Computed values

Task: estimate the r²SCAN result for a (310)-oriented surface of cubic TaRe24Al4 (No. 217).
Answer: specific surface energy 3.2 J/m²

Q: What does r2SCAN+rVV10 give for orthorhombic Sr9In2As6Te3 (No. 39)?
A: The formation energy per atom is -1.4 eV atom⁻¹.

Task: estimate the r2SCAN+rVV10 result for hexagonal WSi2N4 (No. 194).
Answer: volume per atom 10 Å3/atom

Q: What does r²SCAN give for tetragonal TaCo2Ir (No. 139)?
A: The bulk modulus B0 is 232 GPa.